DFT results

| formula | symmetry | method | result |
|---|---|---|---|
| Br₄Ca₄Ge | C2/m, No. 12 | r2SCAN+rVV10 | nearest-neighbour bond length d(Ca–Ge) 2.81 Å; nearest-neighbour bond length d(Ca–Br) 2.97 Å |
| HfCrSi | P-62m | r2SCAN meta-GGA | imaginary part of the interband dielectric function at 0.5 eV 46; imaginary part of the interband dielectric function at 0.75 eV 32; imaginary part of the interband dielectric function at 1 eV 24; imaginary part of the interband dielectric function at 1.25 eV 20; imaginary part of the interband dielectric function at 1.5 eV 24; imaginary part of the interband dielectric function at 2 eV 24 |